ZrTiSe6 (space group P-1)
functional: MS1
remark: doubtful: it includes the strain energy of another functional's geometry
energy of mixing ΔE_mix (reference states: ZrSe3 and TiSe3, both in space group P21/m): 8.953 meV atom⁻¹